Crystal; Symmetry; Case; Method; Remark; me* [m_0]
B5AlN6; R3; -; LDA; -; 0.44
A-type yttria; -; 10 GPa; GLLB-SC; -; 0.91
In3GaSe3S; P3m1; -; LDA; doubtful: the gap is so narrow that the bands may be inverted; 0.06
β-silicon tetrabromide; -; [001] axis strained uniaxially by +1.5%; r2SCAN+rVV10; -; 0.68
Sr2ZrPbO6; Fm-3m; -; PBEsol; -; 0.38
chalcopyrite silver aluminum telluride; -; biaxial ε∥ = +2.25%, (001) plane; SCAN; -; 0.12
SnZnO2; P4mm; -; LDA; -; 0.47
LuGa2AlO6; R3; -; r²SCAN; -; 0.34
MgZn2S2Te; Imm2; -; r2SCAN+D3(BJ); -; 0.19
Ba2ScNbO6; P4/mmm; -; PBE; doubtful; 0.45
spinel CdIn2O4; Fd-3m; -; r2SCAN+D4; -; 0.19
HfZrO4; Pc; -0.5% biaxial strain in the (001) plane; r²SCAN; doubtful; 2.02
ordered Sn0.1Si0.4Ge0.5; I-4; [001] axis strained uniaxially by +1%; AM05; -; 0.27
ordered Zr0.5Ti0.5I4; C2; -; LDA; doubtful; 3.60
YH2F; P4/mmm; -; r²SCAN; -; 0.75
PbGa2O4; Cc; +1.5% biaxial strain in (001), no Poisson relaxation; PBE; doubtful; 0.82